Calculated properties

Calculations on a (100) slab of CoPt₃ in I4/mmm (7.6 Å thick layer) with PBEsol+DMFT yield a highest long-lived on-site d-electron moment in the paramagnetic (PM) phase of 1.892 Bohr magnetons and a largest instantaneous d-shell magnetic moment of 2.004 Bohr magnetons.
With MACE-MPA-0+D3(BJ) (machine-learned potential), we obtain for CaAg₂SnS₄ in I4̄2m (remark: doubtful: it relaxed to a cell whose proportions differ from the given one's by over 8%) a lowest zone-center optical phonon frequency (negative if imaginary) of 32.89 cm-1.
With rVV10, we obtain for a sheet of Ga2S3 in Cmc21 (1 layer) an electron effective mass m* of 0.35 mₑ.
With optPBE-vdW, we obtain for the Pt_{Pd} defect (next to 6 Au and 6 Pd) in Pd₅Au₆ in C2/m (1 out of 15) (remark: doubtful: it includes the strain energy of another functional's geometry) a substitution energy of 0.1 eV.
Calculations on a (101) film of Mg3RhAg2 (about 9 Å thick (on the ordered crystal's own axes), with Zn for the outermost Ag) with r2SCAN yield a computed electronic band gap of 0.0 eV.
With r2SCAN, we obtain for thallous phosphate in P6₃ a formation enthalpy of -1.7 eV atom⁻¹.
Calculations on the (10-10) surface of MgRuAs in P-62m (11.6 Å film) with r2SCAN+SOC yield a density of states within about 0.2 eV of the Fermi energy of 0.574 states/eV per atom.
With r2SCAN, we obtain for a (110) slab of MnBiO₄ in I4₁/amd (7.7 Å thick layer) an average nearest-neighbor distance ⟨dNN⟩ of 1.794 Å, a slab thickness between the outermost nuclei of 6.892 Å and a closest atom–atom distance of 1.629 Å.
Calculations on W₃Al₈ in C2/m with EV93 yield a computed electronic band gap of 0.0 eV.
With LDA, we obtain for a (101) slab of Ba₄Mg₃ in I4/mmm (12.5 Å thick layer) (remark: doubtful: it includes the strain energy of another functional's geometry) a specific surface energy of 0.7 J m-2.
In the lab, undoped CdSnO3 (ilmenite, R-3) shows a band gap of 3.07 eV. With PBEsol, we obtain for the S_{O} defect in ilmenite-type cadmium metastannate (1 out of 24) a computed widest gap in the density of states around EF of 0.725 eV and a computed electronic gap between occupied and empty levels of 0.725 eV.
Calculations on ordered Mg₀.₂₅Cd₀.₇₅S₀.₅Te₀.₅ in Cm with TM yield a mean atomic volume of 29 Å3/atom.
Calculations on Fe substituting for In in wolframite-type InVO4 in P2/c (1 in 4) with r2SCAN+rVV10 yield a computed widest gap in the density of states around EF of 1.648 eV and a computed electronic gap between occupied and empty levels of 1.648 eV.
Calculations on a (112̄0) slab of MgZn₂O₃ in P3̄m1 (6.0 Å thick layer) with HSE06 yield a specific surface energy of 1.8 J m-2.
With WC, we obtain for a (110) slab of TiNb in P4/mmm (7.2 Å thick layer) (remark: doubtful: it includes the strain energy of another functional's geometry) a specific surface energy of 2.2 J m-2.
With r2SCAN, we obtain for Hg4SSeTe2 in P-4m2 a lattice parameter a of 4.484 Å, a lattice parameter c of 12.58 Å, a mass density of 7.671 g/cm^3, an average nearest-neighbor distance ⟨dNN⟩ of 2.703 Å and a mean interatomic distance between mercury and its 4 nearest neighbouring atoms of 2.741 Å.
With BEEF-vdW, we obtain for V substituting for Sc in AlB2-type ScB2 in P6/mmm (1 in 8) a substitution energy of 0.2 eV.
With r2SCAN+SOC, we obtain for α-tin a density of states within about 0.4 eV of the Fermi energy of 0.063 states/eV per atom.
Calculations on cadmium stannate in Pbam with BLYP yield a computed widest gap in the density of states around EF of 0.588 eV and a computed electronic gap between occupied and empty levels of 0.588 eV.
Calculations on the Liᵢ⁰ defect in Ba₂MgF₆ in P3̄m1 (cell size N_atoms = 27) with LDA (remark: doubtful) yield a total spin moment per cell of 0.004 Bohr magnetons and a max. atomic spin moment ms of 0.001 Bohr magnetons.
Calculations on a neutral H interstitial in Sc2IrPt in Cmmm (32-atom cell, from the pure elements) with r2SCAN yield a formation energy E_f of 0.0 eV.
With HSE12s, we obtain for the P_{C} defect in Mn₃ZnC in Pm3̄m (x_P = 25%) a density of states within about 0.4 eV of the Fermi energy of 0.292 states/eV per atom, an electron spin polarization in an energy window around EF of -42.43 %, a total spin moment per cell of 47.45 Bohr magnetons and a max. atomic spin moment ms of 4.091 Bohr magnetons.
With HSE06, we obtain for the V_{N}⁰ defect (site 5 of 5) in Al₃B₂N₅ in R3m (cell size N_atoms = 40) a computed widest gap in the density of states around EF of 2.486 eV, a computed electronic gap between occupied and empty levels of 0.432 eV, a total spin moment per cell of 1 Bohr magnetons and a max. atomic spin moment ms of 0.062 Bohr magnetons.
Calculations on the As_{O} defect in rutile tin dioxide (1 out of 16) with LDA yield a computed electronic gap between occupied and empty levels of 0.000 eV.
Calculations on the Ba_{La} defect in SrLa₂O₄ in Cmcm (x_Ba = 12.5%) with r2SCAN (remark: doubtful: the cells may differ in a second way, such as a distortion that only some of them made, so their differences needn't come from the stated change) yield a computed widest gap in the density of states around EF of 3.042 eV and a computed electronic gap between occupied and empty levels of 0.040 eV.
Calculations on the Zn_{Mg} defect in MgAu₅Ag₂ in C2/m (1 out of 4) with vdW-DF (remark: doubtful: it includes the strain energy of another functional's geometry) yield a substitution energy of 1.2 eV.
With HSE03, we obtain for a (110) slab of AgCu₃ in P4/mmm (5.7 Å thick layer) a work function of 4.3 eV.
With PBEsol, we obtain for the Zn_{Ag} defect in Hf₃Mn₂Ag in P4/mmm (1 out of 4) a substitution energy of -0.1 eV.
Calculations on Al₆As₅Sb in R3 with B1WC yield a computed widest gap in the density of states around EF of 2.196 eV and a computed electronic gap between occupied and empty levels of 2.196 eV.
With SevenNet-l3i5 (machine-learned potential), we obtain for CoAl₇ in P2/m a polycrystalline shear modulus in the Voigt-Reuss-Hill approximation of 26.42 GPa, an E_VRH of 71.82 GPa and a Poisson's ratio (Voigt–Reuss–Hill average) of 0.359.
Experimentally, undoped AgAlS2 (chalcopyrite, I-42d) has a band gap of 3.13 eV. Calculations on Pd substituting for Al in chalcopyrite AgAlS2 in I-42d (1 in 8) with r2SCAN+D3(BJ)-ATM yield a computed widest gap in the density of states around EF of 1.456 eV and a computed electronic gap between occupied and empty levels of 0.230 eV.
Calculations on a neutral Ag vacancy (next to 3 P) in Eu2Ag2PAs in P-6m2 (24-atom cell) with PBEsol yield an electron spin polarization in an energy window around EF of 98.81 %, a total spin moment per cell of 55.02 Bohr magnetons and a max. atomic spin moment ms of 6.550 Bohr magnetons.